DFT results

Within r²SCAN, Mn2IrCo2PdGa2 [P-4m2] ((001) plane strained biaxially by +1.2%) is found to have a V/N of 13 Å3/atom.
La2S2HF [P-6m2] was studied in rSCAN, where its V/N equals 19 Å3/atom.
Within r²SCAN, MgPb4Se4Te [I4mm] is found to have a V/N of 29 Å3/atom.
Within MACE-MPA-0 (machine-learned potential), Ba2Cu3 [R-3m] is found to have a V/N of 30 Å3/atom.